Calculated properties

When the ligand transfer F* + HCOOH → HCOO* + HF, which hands HCOO to a top Si atom (originally bonded to 3 O and 1 F) on α-cristobalite SiO₂(101) with 4.9 F atoms per nm² (1.63 nm² cell) is calculated with r²SCAN+rVV10, the Bader charge of the reacting Si atom at the transition state is 3.37 e, the Bader charge of the reacting F atom at the transition state is -0.79 e and the Bader charge of the reacting H atom at the transition state is 0.70 e.